Task: estimate the HSE06 result for MgCdZn2S3Se [Cm].
Answer: calculated energy gap 2.81 eV

Q: What does LDA give for MoS2 [R-3m, rhombohedral] (on the lattice of HfS2)?
A: The calculated energy gap is 0.00 eV.

Q: What does r²SCAN give for wurtz-kesterite Ag2ZnSiS4 (-1% uniaxial strain along [001])?
A: The calculated energy gap is 2.25 eV.
Experiment gives unstrained Ag2ZnSiS4 (monoclinic, Pc) a band gap of 3.28 eV (direct).

Task: estimate the LDA (VWN) result for CsTaO3 [Pm-3m, cubic].
Answer: calculated energy gap 1.76 eV